1. clean Ge(111)-2×2 with adatoms, reaction SiCl4(g) → SiCl3* + Cl* (dissociative adsorption; SiCl3 goes to the Ge rest atom and Cl to the Ge adatom) at an adatom and the nearest rest atom (bare Ge and bare Ge), 1.66 nm² cell: transition-state theory on RPBE//r2SCAN+rVV10 (remark: r2SCAN+rVV10 missed its lab check on barriers) log10 of the gas-surface reaction rate in s⁻¹ per free site at a reactant gas pressure of 1 Torr and 300 °C -9.0, log10 of the gas-surface reaction rate in s⁻¹ per free site at a reactant gas pressure of 1 Torr and 400 °C -7.5, log10 of the gas-surface reaction rate in s⁻¹ per free site at a reactant gas pressure of 1 Torr and 500 °C -6.3
2. (101) surface of α-cristobalite SiO2 with 4.9 Q³ silanols per nm², reaction O-SiH2I* + H2O2 → O-SiHI(OH)* + H2O (oxidant's insertion; following O-H* + SiH2I2 → O-SiH2I* + HI; the grafted Si is bonded to one O of the surface), slab area 1.63 nm² per cell: transition-state theory on rev-vdW-DF2//r2SCAN+rVV10 (remark: not checked against measurements; a lower path may exist; other bonds change too) log10 of the pseudo-first-order rate constant (s⁻¹) for reaction of a free site with the gas at 1 Torr and 100 °C 5.0, log10 of the pseudo-first-order rate constant (s⁻¹) for reaction of a free site with the gas at 1 Torr and 200 °C 4.1, log10 of the pseudo-first-order rate constant (s⁻¹) for reaction of a free site with the gas at 1 Torr and 300 °C 3.5, log10 of the pseudo-first-order rate constant (s⁻¹) for reaction of a free site with the gas at 1 Torr and 400 °C 3.2, log10(k_f/s⁻¹) at 100 °C starting from the adsorbed pre-reaction complex 7.9, log10(k_f/s⁻¹) at 200 °C starting from the adsorbed pre-reaction complex 8.7
3. β-Si3N4(0001) with 6.0 NH2 and 6.0 NH per nm², reaction N-SiHCl2* + NH2 → N-SiHCl(NH2)* + Cl (ligand's substitution by a radical; following N-H* + SiHCl3 → N-SiHCl2* + HCl; the grafted Si is bonded to one NH of the surface), 1.50 nm² cell: transition-state theory on HSE06-D3(BJ)//r2SCAN+rVV10 with a ωB97M-V cluster correction (remark: not checked against measurements; a barrierless path may exist; a higher saddle may lie on the way; a lower path may exist; the products lie above the transition state) log10 of the gas-surface reaction rate in s⁻¹ per free site at a reactant gas pressure of 1 Torr and 100 °C -2.2, log10 of the gas-surface reaction rate in s⁻¹ per free site at a reactant gas pressure of 1 Torr and 200 °C -1.3, log10 of the gas-surface reaction rate in s⁻¹ per free site at a reactant gas pressure of 1 Torr and 300 °C -0.6, log10 of the gas-surface reaction rate in s⁻¹ per free site at a reactant gas pressure of 1 Torr and 400 °C -0.2
4. Si(111):H with one H per top Si, etch step Cl2(g) → Cl (on a further Si) + Cl (on a further Si), with the surface's Si-Si and Si-Si parted, and Si-H formed (the first reaction of Cl2 near the Ge-Si back bond of (*Si)GeCl3), 1.15 nm^2 surface supercell: transition-state theory on rev-vdW-DF2//r2SCAN+rVV10 (remark: r2SCAN+rVV10 missed its lab check on barriers; another bond may react more easily) log10 of the rate of passing over the activation barrier in s⁻¹ per available site, gas reactant at 1 Torr, 25 °C -3.1, log10 of the rate of passing over the activation barrier in s⁻¹ per available site, gas reactant at 1 Torr, 250 °C -0.8, log10 of the rate of passing over the activation barrier in s⁻¹ per available site, gas reactant at 1 Torr, 600 °C 0.6, log10 of the rate coefficient in s⁻¹ for crossing the activation barrier from the adsorbed state, 25 °C 2.8, log10 of the rate coefficient in s⁻¹ for crossing the activation barrier from the adsorbed state, 250 °C 6.7, log10 of the rate coefficient in s⁻¹ for crossing the activation barrier from the adsorbed state, 600 °C 8.7